First-principles data

SG4 predicts that Zn<sub>2</sub>HgCdS<sub>4</sub> (#111) has an E<sub>form</sub> of -0.53 eV per atom.